First-principles data

Compound & Symmetry & Method & Result \\
\hline
Y3Zr3NbN8 & R-3m & r²SCAN & avg. Bader vol. (Y) 13.0 Å3; avg. Bader vol. (Zr) 11.4 Å3; avg. Bader vol. (Nb) 9.9 Å3; avg. Bader vol. (N) 15.0 Å3 \\
C$_{13}$H$_{16}$O$_{2}$ & P2$_{1}$, #4 & r2SCAN+rVV10 & avg. Bader vol. (C) 8.2 Å3; avg. Bader vol. (H) 6.8 Å3; avg. Bader vol. (O) 16.6 Å3 \\